Compound	Space group	Method	Volume per atom [Å3/atom]
orthorhombic Sr2La7In3N3	No. 65	GGA-PBE	27.8